{"formula": "low-density amorphous InGaZnO4 (5.24 g/cm³)", "case": "O atom (bonded to 2 Ga and 1 Zn; to 2 Ga and 2 Zn without the defect; 2.93 Å from the defect) at interstitial H (charge +1; as a hydroxyl; nearest metals Zn at 2.6 Å, Zn at 2.6 Å, In at 2.8 Å, In at 2.9 Å and Ga at 3.2 Å)", "xc": "r2SCAN", "remark": "not checked against measurements; a learned potential made the glass; without the cell's charged background, about 0.2 eV higher per unit of positive charge; with the core hole its sign may differ", "O 1s binding energy shift in the initial-state approximation, relative to the O mean in the pristine film [eV]": 0.39, "O 1s binding energy shift in the initial-state approximation, relative to the same atom without the defect [eV]": -0.28}